Calculated properties

DFT (r2SCAN) gives Ti₂Ir₂BiSb [No. 6] a theoretical band gap E$_g$ of 1.04 eV.

hybrid DFT (HSE06) predicts that MnIF [P2$_1$/c] has a theoretical band gap E$_g$ of 4.35 eV.

hybrid DFT (HSE06) predicts that Cr$_3$GaMg$_2$S$_8$ [R$\bar{3}$m] has a theoretical band gap E$_g$ of 2.38 eV.

r²SCAN+rVV10 predicts that In$_3$SeBr$_7$ [P3m1] has a theoretical band gap E$_g$ of 2.54 eV.